Pd4Cu3Sn2 [C2/m] (+1% biaxial strain in the (100) plane) was studied in r²SCAN, where its DOS near E_F (about ±0.2 eV) equals 0.273 states/eV per atom, its energy difference ΔE with respect to the unstrained lattice equals 2.152 meV atom⁻¹ and its half-trace of the in-plane stress tensor (compression negative) equals 2.376 GPa. HgK2Rb2P2 [R-3m] was studied in r²SCAN, where its Debye temperature from elastic constants equals 160.0 K. ScLuC3N6 [R3] was studied in HSE06+BSE (remark: doubtful), where its binding energy of the first direct exciton equals 0.903 eV, its excitation energy of the lowest-lying bright excitonic state equals 3.687 eV, its strong optical absorption onset E_onset at 10 μm⁻¹ equals 3.554 eV, its reflectance (589 nm) equals 13.73 % and its n at 589 nm equals 2.178. Ag3Te6BrCl2 [P1] was studied in GGA-PBEsol, where its average volume per atom equals 28.3 Å^3/atom. RhV [P4/mmm] ([110], [001] shear strain component = +2.25%) was studied in PBEsol+DMFT, where its max. long-lived d moment (PM state) equals 0.397 Bohr magnetons, its maximum instantaneous local moment of a d shell equals 1.923 Bohr magnetons and its quasiparticle mass enhancement factor m*/m_b equals 1.375. Within r²SCAN, Sr4NbSb3O14 [Cm] (+2% biaxial strain in the (001) plane) is found to have an energy difference ΔE with respect to the unstrained lattice of 9.049 meV atom⁻¹ and a half-trace of the in-plane stress tensor (compression negative) of 5.286 GPa. Within HISS, SnHg5Ca5Li [Imm2] (keeping the LiCa5Zn5Sn lattice) is found to have a calculated E_g of 0.00 eV. Within HSE12, BiIn5Au6 [R32] (uniaxial strain ε = +4.5% along [1-100]) is found to have a calculated E_g of 0.00 eV.